When the (V_S + F) complex near the h-BN/monolayer-MoS2 interface (within 1L MoS2, 1.5 Å away from interface no. 1) is calculated with HSE06+D3(BJ) (remark: one site in one model; the defect moves or rebonds away from this site; includes a wider rearrangement of the stack; not checked against measurements), the binding energy (positive if bound) relative to interstitial F 0.2 Å into the monolayer MoS2 (Fermi level at the VBM of monolayer MoS2) is 3.54 eV and the binding energy (positive if bound) relative to interstitial F 0.2 Å into the monolayer MoS2 (Fermi level at mid-gap of monolayer MoS2) is 2.98 eV.